Calculated properties

Task: estimate the rev-vdW-DF2 result for P occupying an interstitial site under the Si-terminated (10-11) surface of hex-MoSi₂ (1.4 P atoms/nm², most stable site up to 2.15 Å deep) (remark: a host atom moved far off its site; metastable, as a structure with a displaced host atom lies over 1 eV lower).
Answer: height of P above the clean surface's top atoms -2.51 Å, distance from P to the nearest Mo 2.25 Å, distance from P to the nearest Si 2.28 Å and Bader charge of P -1.19 e